Calculations on AcZnAsO (P4/nmm) with DFT-HSE06 yield a calculated minimum direct band gap of 1.15 eV, a density of 7.78 g/cm³ and an energy above the convex hull of competing phases of -152 meV per atom.

Calculations on KInSe (Pmn21) with r²SCAN+rVV10 yield a calculated minimum direct band gap of 1.41 eV.